Simulation summary

formula & system & method & maximum C–Mo–S valence angle [deg] \\
\hline
gaseous Mo(CO)4(SMe2)⁺ & doublet, cation of: tetracarbonyl(dimethyl sulfide)molybdenum & ωB97X-D3(BJ) & 173 \\